Calculated properties

* NiScAlS4 (space group Cc): r2SCAN+rVV10 enthalpy of formation -1.31 eV atom⁻¹
* MnAlF7 (space group C2): r2SCAN+U average volume per atom 10.8 A^3/atom
* NiPd5 (space group P-6m2): r²SCAN enthalpy of formation 0.03 eV atom⁻¹
* SrCo2P2 (space group I4/mmm): GGA-PBEsol modulus of rigidity (G) 47 GPa, elastic modulus (E) 120 GPa
* Bi2O3 (space group P-421c): r²SCAN theoretical density 8.89 g cm⁻³, E_hull (compound itself excluded from the hull) 10 meV atom⁻¹, cohesive energy 3.86 eV atom⁻¹; vs measured: density = 9.14 g/cm³ (β, tetragonal); Bi2O3 (P21/c): cohesive energy = 1735.6 kJ/mol, or 3.5977 eV per atom (298 K, standard enthalpy of atomisation)
* Ti2RuIr2SiO12 (space group Cmmm): r2SCAN+U modulus of rigidity (G) 118 GPa, elastic modulus (E) 308 GPa
* AlV2O4 (space group Imma): r2SCAN+U (remark: the magnetic order is undecided) net magnetic moment μ 0.00 μB per atom
* AgBi2Te4 (space group R-3m): r²SCAN calculated band-gap energy 0.00 eV
* V2AuGe (space group C2/c): r²SCAN site magnetic moment (max.) 2.02 μ_B, μ_0M_s 0.00 T, Fermi-level spin polarization magnitude 0.00 %
* W3O5 (space group P-3m1): r²SCAN average volume per atom 12.4 A^3/atom
* TaPd2Se4 (space group Pbam): r2SCAN+rVV10 average volume per atom 20.9 A^3/atom
* BaYCuFeO5 (space group P4mm): r2SCAN+U average volume per atom 12.9 A^3/atom
* TaFe2As3 (space group Pnma): r2SCAN+rVV10 theoretical density 9.17 g cm⁻³, E_hull (compound itself excluded from the hull) 221 meV atom⁻¹, cohesive energy 4.67 eV atom⁻¹, D(EF) 0.60 per eV per atom
* BaHfTe2 (space group Cmcm): r²SCAN enthalpy of formation -1.39 eV atom⁻¹
* Mn2Al9 (space group Amm2): r²SCAN net magnetic moment μ 0.00 μB per atom
* Ca3MnN3 (space group Cmcm): r²SCAN bulk elastic modulus 95 GPa
* TcMn4Os5 (space group P4/mmm), double counting: fixed, kelvin: 600: PBEsol+DMFT at 600 K with a fixed double counting, paramagnetic charge gap of the paramagnetic DMFT solution 0.0 eV, ratio of the DMFT effective mass to the band mass 2.70, Sommerfeld coefficient γ per formula unit from DMFT 96.4 mJ/(mol K²), maximum persistent local magnetic moment along one axis in the paramagnetic state (DMFT) 1.60 μ_B, highest DMFT-calculated instantaneous local moment along the quantization axis 2.57 μ_B
* NaBeSb (space group P4/nmm): r²SCAN calculated minimum vertical gap between the valence and conduction bands 0.72 eV
* AlTiS3 (space group Cm): r2SCAN+rVV10 enthalpy of formation -1.44 eV atom⁻¹
* Sr2MgIn2N4 (space group C2/m): r²SCAN net magnetic moment μ 0.00 μB per atom
* AgNiPS4 (space group Pna21): r2SCAN+rVV10 theoretical density 3.97 g cm⁻³, cohesive energy 3.72 eV atom⁻¹
* Ni3Fe2CrO7F(010) slab (space group Imma): r2SCAN+U surface energy per unit area 1.54 J/m²
* SrLa2CoO6 (space group P21/c): r2SCAN+U enthalpy of formation -2.76 eV atom⁻¹
* K2Se2O7 (space group C2/c), start: r²SCAN: GW (G₀W₀@r2SCAN) calculated band-gap energy 7.26 eV